Calculated properties

Sb monomer on Cu(110)
functional: r2SCAN+rVV10
energy change on exchange with a surface atom: 0.500 eV

As-doped AlN (P63mc, 2.78% of N sites substituted, 1.3×10²¹ cm⁻³), periodic array of neutral dopants, at the undoped r2SCAN lattice, no spin-orbit coupling
functional: LAK on r2SCAN geometries
remark: not checked against measurements; the valence band edge is ill-defined
calculated mean energy of the impurity band in the gap (above the valence band edge): 0.81 eV
calculated bottom of the impurity band in the gap (above the valence band edge): 0.49 eV
calculated top of the impurity band in the gap (above the valence band edge): 1.09 eV
filling of the impurity band in the gap: 100 %
share on As of the impurity band in the gap: 37 %
share on As's neighbors of the impurity band in the gap: 15 %